First-principles data

BaV2O10P2 [P2_1/c, monoclinic]; r2SCAN+U (remark: without LO-TO splitting); maximum zone-center phonon frequency (no LO-TO splitting): 1195 1/cm